DFT results

We ran the study of a defect (r²SCAN+rVV10, against HSE06's band edges) on a Sb-on-Te substitution in potassium beryllium telluride K2Be3Te4 (C222, #21) and found that its defect formation energy E_f (E_F at midgap, most favorable chemical potentials) is 0.57 eV.
When the titanium mercury nitride Ti2Hg4N (P-3m1, #164) is calculated with r2SCAN, the calculated density is 12.17 g/cm^3, the cohesion energy is 2.89 eV/atom and the DOS(E_F) is 0.44 per eV per atom.
We ran HSE06 with charge correction, and PBE+U band edges corrected to HSE06 on Al20Ga16N36 containing the Li–O defect complex and found that its trap energy E_T − E_V is 1.130 eV.
When a (110) slab of PdTlPb intermetallic (F-43m, #216) is calculated with r²SCAN+rVV10, the electron work function is 4.12 eV.
When NiAs-type niobium monosulfide (10-11) is calculated with PBE, the electron work function is 3.79 eV.
When rocksalt strontium telluride (Fm-3m, #225) is calculated with r²SCAN+rVV10, the average volume per atom is 37.0 A^3/atom.
We ran r²SCAN on SnS grown in a hydrogen ambient (10^−2 bar, 350 °C, anion share 1) with Li at a doping level of 10^18.32 cm⁻³ and given a post-growth anneal at 250 °C (remark: hydrogen from H2 or its compound with the anion, whichever gives it the lower chemical potential) and found that its log10 of the p-type carrier density in 1/cm³ is 19.63, its base-10 logarithm of the equilibrium solubility in cm⁻³ is 20.27 and its supersaturation in energy terms is -0.376 eV.
We ran r²SCAN, with faces that a learned potential relaxed and DFT didn't on PbCl2-type barium fluoride and found that its formation energy of a 5 nm nanoparticle from MLIP-relaxed slabs (no DFT relaxation) is -4.081 eV/atom.
We ran PBE on L12 TaCo3 (100) (Pm-3m, #221) (spin-unpolarized) and found that its specific surface energy is 3.08 J/m2.
When Cd3(OH)6·2H2O (C2/m) is calculated with r²SCAN+D4, the heat of formation is -1.14 eV/atom.
We ran HSE (25% exact exchange in Si, 33% in Ge) defect energies in mass action on 10^20.45 cm⁻³ Ga-doped germanium grown at a temperature of 600 °C (remark: in holes, at the solubility limit) and found that its log10 of the doping limit per cubic centimeter is 20.46.
We ran r2SCAN on the (001) surface of LaOsSi (P4/nmm) and found that its specific surface energy is 0.42 J/m2.